DFT results

DFT-PBEsol predicts that DyPt2Si2 (space group P4/nmm, #129) has a volume per atom of 17 Å³/atom. DFT (LDA) gives epsilon-FeSi (space group P213, #198) a volume per atom of 10 Å³/atom. GW (G₀W₀@PBE) predicts that LiI (space group Fm-3m) has a calculated minimum vertical band gap of 5.956 eV. In the lab, it shows a band gap of 5.9 eV. DFT (LDA) gives Pb5C3Ge2 (space group P3m1, #156) (under an applied pressure of 0.5 GPa) a volume per atom of 21 Å³/atom.